According to DFT (r2SCAN), WMoTiO9 (space group P4mm) has a near-E_F spin polarization of -66.71 % and a largest local spin magnetic moment μ_spin of 0.640 μ_B.

According to DFT (r2SCAN), the (100) Pd3Pt2Fe4 surface (space group C2/m) (12.0 Å film) (remark: doubtful) has a near-E_F spin polarization of -68.42 %.